Computed values

Calculations on Ba$_{6}$PtNi (space group P$\bar{3}$1c) with BEEF-vdW (remark: doubtful: it includes the strain energy of another functional's geometry) yield a formation energy per atom of -0.29 eV per atom.
With r²SCAN+D3(BJ)+SOC, we obtain for a two-dimensional (2D) nanosheet of CdClI (space group P2$_{1}$/m) (1L) a formation energy per atom of -1.12 eV per atom.